Calculated properties

When a two-dimensional structure of TaMoTe4 is calculated with DFT (PBE), the density of states within about 0.2 eV of the Fermi energy is 0.704 states/eV per atom.
When CaTiB4C4 [P4/m] (-3% biaxial strain in the (001) plane) is calculated with LAK, the density of states within about 0.2 eV of the Fermi energy is 0.131 states/eV per atom.